DD-r²SCANH with spin-orbit coupling run on CsScO2 (P63/mmc) finished: calculated electronic band gap = 4.79 eV
r²SCAN run on Y2Zr3C4 (P-3m1, No. 164), He_i finished: binding energy E_b of one inserted He atom = -1.17 eV, ΔV_rel(He_i) = 4.5 Å3, ΔM_tot of the cell on adding one He atom = 0.00 μ_B